DFT results

hybrid DFT (HSE06) predicts that Mg2PbSnSe2Te2 [P3m1, No. 156] (periodic 1/1 multilayer) has a mh* (harmonic average over directions) of 0.504 m₀. PBEsol+D3 gives indium(II) sulfide (InS) [Pnnm, No. 58] (remark: doubtful: it relaxed to a cell whose proportions differ from the given one's by over 8%) a mh* (harmonic average over directions) of 0.303 m₀. AM05 gives Cs2LaReN4 [I-4] a mh* (harmonic average over directions) of 1.077 m₀. DFT-LDA predicts that K6OS2 [P-3m1, No. 164] has a mh* (harmonic average over directions) of 1.357 m₀ and a median energy of optical excitations of 5.483 eV. DFT (PBEsol) predicts that CaSrNa2Sb2 [P-4m2, No. 115] (periodic 4/4 multilayer) has a mh* (harmonic average over directions) of 3.661 m₀. DFT (r2SCAN) gives Ba2CPNIBr [Cm, No. 8] (periodic 1/1 multilayer) a mh* (harmonic average over directions) of 1.954 m₀ and a median energy of optical excitations of 6.721 eV. DFT (r2SCAN) gives Al2SSe2 [I4_1md, No. 109] a mh* (harmonic average over directions) of 0.555 m₀ and a median energy of optical excitations of 6.780 eV. hybrid DFT (HSE06) predicts that CuNaBrI [P3m1, No. 156] (remark: doubtful) has a mh* (harmonic average over directions) of 0.676 m₀. hybrid DFT (HSE06) predicts that BaRbP [F-43m, No. 216] has a mh* (harmonic average over directions) of 1.187 m₀. TASK gives Ga2In2P2AsSb [P-4, No. 81] (periodic 2/2 multilayer) a mh* (harmonic average over directions) of 0.180 m₀. LMBJ gives CsBaSb [P63/mmc] a mh* (harmonic average over directions) of 0.221 m₀. r2SCAN+D3(BJ) predicts that AgAuP2O4 [Pm] (1 + 1 superlattice) (remark: doubtful) has a mh* (harmonic average over directions) of 0.223 m₀. DFT (r2SCAN) predicts that BiSbTe2Se2 [C2/m, No. 12] (periodic 2/2 multilayer) (remark: doubtful) has a mh* (harmonic average over directions) of 0.275 m₀. r2SCAN+rVV10 gives O1-nickel(IV) oxide a mh* (harmonic average over directions) of 3.374 m₀. revTPSS gives β-CuCNS [R3m, No. 160] a mh* (harmonic average over directions) of 0.750 m₀. DFT (PBEsol) gives LaBrClI [Pm, No. 6] (periodic 3/3 multilayer) a mh* (harmonic average over directions) of 0.997 m₀.